DFT results

## rhombohedral Br1 Cs1 F6 (R3̄m, no. 166)
PBEsol+D3 results
remark: doubtful: it includes the strain energy of another functional's geometry
E_f: -1.7 eV per atom

## hexagonal Ir1 Ru9 (P6̄m2, no. 187)
SCAN+rVV10 results
remark: doubtful: it includes the strain energy of another functional's geometry
E_f: 0.0 eV per atom

## triclinic Ag1 P1 Rb2 S4 (P1̄, no. 2)
PBEsol results
E_f: -0.8 eV per atom

## tetragonal Ge2 Se7 Sn6 Te1 (I4/mmm, no. 139)
PBEsol results
E_f: -0.4 eV per atom

## TiSnSSe3 (Cm)
MACE-MPA-0 (machine-learned potential) results
remark: doubtful: it includes the strain energy of another functional's geometry
E_f: -0.7 eV per atom

## tetragonal Ca3 O1 Sn1 (P4/mmm, no. 123)
PBEsol results
E_f: -1.7 eV per atom

## monoclinic Ba1 O3 Sb1 (C2/m, no. 12)
rVV10 results
remark: doubtful: it includes the strain energy of another functional's geometry
E_f: -2.2 eV per atom

## monoclinic As1 S6 Sb1 Sc2 (Pm, no. 6)
LDA results
remark: doubtful: it includes the strain energy of another functional's geometry
E_f: -1.1 eV per atom

## tetragonal Al2 Ca1 Zn2 (P4/nmm, no. 129)
OFR2 results
remark: doubtful: it includes the strain energy of another functional's geometry
E_f: -0.3 eV per atom

## Sc3RhCo2 (P4/mmm)
HSE06 results
remark: doubtful: it includes the strain energy of another functional's geometry
E_f: -0.7 eV per atom

## tetragonal Co4 Ge6 Sr1 (I4̄2m, no. 121)
r2SCAN results
E_f: -0.2 eV per atom

## Co5PdNi6 (Cmmm)
HSE06 results
remark: doubtful: it includes the strain energy of another functional's geometry
E_f: -0.1 eV per atom

## Cr3Si4 (I4/mmm)
mBEEF results
remark: doubtful: it includes the strain energy of another functional's geometry
E_f: -0.1 eV per atom

## monoclinic Mo2 Nb1 S5 Se1 (Cm, no. 8), ultrathin sheet, layer count 1
r²SCAN+D3(BJ) results
E_f: -1.0 eV per atom

## hexagonal C1 Hf3 (P6₃22, no. 182)
r2SCAN results
E_f: -0.5 eV per atom

## monoclinic Cu1 Fe1 Zr3 (C2/m, no. 12)
r²SCAN+rVV10 results
remark: doubtful: it includes the strain energy of another functional's geometry
E_f: 0.0 eV per atom

## Fe2MnGeN (I4/mcm)
HSE06 results
remark: not the ground state; doubtful: it includes the strain energy of another functional's geometry
E_f: 0.3 eV per atom

## tetragonal As1 Hf2 Si1 Te2 (P4̄m2, no. 115), ultrathin sheet, layer count 1
r2SCAN results
remark: doubtful: it includes the strain energy of another functional's geometry
E_f: -0.8 eV per atom

## monoclinic Ca5 Ga4 P8 Sr1 (C2, no. 5)
PBEsol results
E_f: -0.9 eV per atom

## monoclinic Cs5 Na3 Te8 (Cm, no. 8)
PBEsol results
E_f: -0.8 eV per atom

## monoclinic Cr1 Cu1 S3 Sr1 (P2₁/m, no. 11)
PBEsol results
E_f: -1.1 eV per atom

## monoclinic Au3 Cu2 (C2/m, no. 12)
optB88-vdW results
remark: doubtful: it includes the strain energy of another functional's geometry
E_f: 0.0 eV per atom

## hexagonal C1 Cr2 N3 W2 (P6̄m2, no. 187)
HSE06 results
E_f: 0.1 eV per atom

## monoclinic Au4 Ca3 Ge2 (C2/m, no. 12)
optB88-vdW results
remark: doubtful: it includes the strain energy of another functional's geometry
E_f: -0.7 eV per atom